Simulation summary

Within PET-MAD-S 1.6 (machine-learned potential), AlTaC$_2$ (R$\bar{3}$m, rhombohedral) is found to have a min. optical phonon freq. at Γ (imag. as negative) of 173.2 cm-1.
CuAu-ordered GaAlN$_2$ (under biaxial strain of -0.5% in the (001) plane) was studied in PBE+D3, where its strain energy per atom equals 0.545 meV/atom and its mean biaxial stress (tension positive) equals -1.375 GPa.